Calculations on HfZrTa2Ge2 (space group I4mm) with PBEsol yield a V/N of 18.1 Å3/atom.
With PBEsol, we obtain for Sc2Pt2Pd2ZnCd (space group P-4m2, No. 115) (1:1 superlattice) a V/N of 16.0 Å3/atom.